When the gas-phase reaction Al(CH3CH(CH2)CH3)2(dmap) → Al(CH3CH(CH2)CH3)(dmap) + CH3CH(CH2)CH3 (dmap: 1-dimethylamino-2-propoxide) is calculated with a collision-limit estimate on r2SCAN-D4//PBE0-D3(BJ) with Lindemann falloff (remark: not checked against measurements), the log k upper limit (base 10, k in s⁻¹) at 300 °C and 100 Pa N2 is -7.5.

We ran a collision-limit estimate on CCSD(T)//PBE0-D3(BJ) with Lindemann falloff on the gas-phase reaction Al(CH3CH(CH2)CH3)Br2 → AlBr2 + CH3CH(CH2)CH3 (remark: not checked against measurements) and found that its log k upper limit (base 10, k in s⁻¹) at 300 °C and 100 Pa N2 is -10.4.